{"formula": "orthorhombic potassium calcium bromide", "sg": "Cmcm", "case": "(001) plane strained biaxially by -1.5%", "xc": "hybrid DFT (HSE06)", "remark": "without LO-TO splitting", "top optical phonon [cm-1]": 214}
{"formula": "hexagonal InFeO3", "sg": "P63/mmc", "case": "at 3 GPa", "xc": "SevenNet-l3i5 (machine-learned potential)", "remark": "not the ground state; without LO-TO splitting", "top optical phonon [cm-1]": 600}
{"formula": "orthorhombic NbRu2Ta2W", "sg": "Cmmm", "case": "at 15 GPa", "xc": "MACE-MPA-0 (machine-learned potential)", "remark": "without LO-TO splitting", "top optical phonon [cm-1]": 241}
{"formula": "RbMg4P2As", "sg": "P4/mmm", "xc": "DFT (r2SCAN)", "remark": "without LO-TO splitting", "top optical phonon [cm-1]": 358}
{"formula": "trigonal Ca3Cu2", "sg": "P-3m1", "xc": "DFT (PBEsol)", "remark": "without LO-TO splitting", "top optical phonon [cm-1]": 192}
{"formula": "AsTe", "sg": "I4/mmm", "xc": "DFT-LDA", "remark": "without LO-TO splitting", "top optical phonon [cm-1]": 205}
{"formula": "tetragonal As4CaPb2Zn", "sg": "I-4", "xc": "PET-OMat-S (machine-learned potential)", "remark": "without LO-TO splitting", "top optical phonon [cm-1]": 225}
{"formula": "rhombohedral lanthanum dibromide", "sg": "R3m", "case": "(0001) plane strained biaxially by +2.4%", "xc": "rVV10", "remark": "without LO-TO splitting", "top optical phonon [cm-1]": 167}
{"formula": "hexagonal AlBCr2", "sg": "P6_3/mmc", "case": "uniaxially strained by +1.6% along [11-20]", "xc": "hybrid DFT (HSE06)", "remark": "without LO-TO splitting", "top optical phonon [cm-1]": 750}
{"formula": "orthorhombic AgHS", "sg": "Aem2", "case": "(100) plane strained biaxially by +1.5%", "xc": "rVV10", "remark": "without LO-TO splitting", "top optical phonon [cm-1]": 2404}
{"formula": "quaternary Heusler CoMnNiSn", "case": "(001) plane strained biaxially by +0.5%", "xc": "MACE-MPA-0 (machine-learned potential)", "remark": "without LO-TO splitting", "top optical phonon [cm-1]": 203}
{"formula": "rhombohedral potassium nitrate", "sg": "R3m", "xc": "DFT (PBEsol)", "remark": "without LO-TO splitting", "top optical phonon [cm-1]": 1370}
{"formula": "cubic Mg3Nd", "sg": "Fm-3m", "xc": "DFT (PBEsol)", "remark": "without LO-TO splitting", "top optical phonon [cm-1]": 227}
{"formula": "trigonal C3NbTaV", "sg": "P-3m1", "xc": "hybrid DFT (HSE06)", "remark": "without LO-TO splitting", "top optical phonon [cm-1]": 708}
{"formula": "Sc2RuIn", "sg": "P4/mmm", "case": "at 1.5 GPa", "xc": "DFT (PBEsol)", "remark": "without LO-TO splitting", "top optical phonon [cm-1]": 301}
{"formula": "tetragonal Pb4SrY", "sg": "I-4m2", "xc": "PET-OMat-S (machine-learned potential)", "remark": "without LO-TO splitting", "top optical phonon [cm-1]": 116}